At the r2SCAN + transition-state theory level, interstitial H in amorphous InGaZnO4 (168-atom sample no. 4) (remark: a learned potential made the glass; the activation energy is too high, to judge by measurements) shows a log10 of the diffusion pre-exponential factor D_0 in cm²/s, charge state +1, 100 to 400 °C of -0.1.